Calculated properties

Q: What does ωB97M-V/C-PCM//B3LYP-D4 give for the aqueous cleavage of the B-O bond of [B(OH)3-OSiH3]⁻ (a cluster model of borosilicate glass) by acid hydrolysis with H3O⁺ (3 further explicit waters, etchant at 1 mol/L, dissociative path) (remark: this method missed its lab check)?
A: The G_rel of the reactant complex (RC) at 25 °C, with the infinitely separated reactants set to zero is -47.0 kJ mol⁻¹, the Gibbs energy of the first transition state relative to the separated reactants (B-O breaks, 25 °C) is -26.9 kJ/mol, the free-energy change at 25 °C from the separated reactants to the intermediate with the bond broken and the site left vacant is -62.3 kJ mol⁻¹, the Gibbs free energy change ΔG on going from the separated reactants to the second TS (B–O bond formation) at 25 °C is -28.1 kJ mol⁻¹ and the ΔG of the product complex vs. separated reactants (25 °C) is -26.1 kJ mol⁻¹.